DFT results

r²SCAN run on Cd4Zn2SeTe5 (P3m1, no. 156), (0001)-plane biaxial strain: -3% finished: lowest zone-center optical phonon frequency (negative if imaginary) = 19.31 cm⁻¹
r²SCAN run on Al2Ca3Se6 (R3, no. 146) finished: electron effective mass = 0.32 m_0
PET-OMat-S (machine-learned potential) run on PdCoZr4 (I422, no. 97) finished: max. Γ phonon freq. (computed cell) = 205.3 cm⁻¹
r2SCAN+rVV10 run on Pt7CuGe2 (Cm, no. 8) finished: formation energy per atom = -0.22 eV/atom